{"formula": "bare Ir(111)", "case": "surface Ir atom (bonded to 9 Ir, and to Mg of the adsorbate; level with the adsorbate-free surface's top heavy atom; one of 3 alike) beside reacted MgCp2 (split into C5H5Mg (on Ir) and C5H5 (on Ir)), coverage 0.98 per nm²", "xc": "r2SCAN ΔSCF on r2SCAN+rVV10 geometries", "remark": "its lab check passed, but had no case like this; other products may be lower", "E_B(Ir 4f7/2) (E_F = 0, calibrated to one experimental line) [eV]": 60.30, "XPS chemical shift of Ir 4f7/2 from the substrate component [eV]": -0.51, "initial-state Ir 4f7/2 chemical shift referenced to the substrate signal [eV]": -0.54, "final-state contribution to the Ir 4f7/2 core-level shift relative to the substrate peak [eV]": 0.03}